According to r²SCAN, interstitial Cu at the Σ13 (510)[001] symmetric tilt grain boundary in diamond-cubic Si (charge 0, one solute atom per 1.51 nm²) (remark: not checked against measurements) has a lowest segregation energy, referenced to an interstitial site in bulk Si (negative values favour segregation) of -0.53 eV.